P63/mmc Zn(0001) on P-31m SrSb2O6(11-20) by r2SCAN+rVV10 => minimum interfacial distance 1.92 Å, interface dipole -0.497 eV
Fm-3m CaO(100) on P-43m Cu3VS4(100) by r2SCAN+rVV10 => minimum interfacial distance 1.84 Å
NbGa3(001)/CaF2(110) by r2SCAN+rVV10 => minimum interfacial distance 2.41 Å, interface dipole 1.70 eV
Cu(110)/AlSb(110) by r2SCAN+rVV10 => minimum interfacial distance 2.47 Å, interface dipole 0.157 eV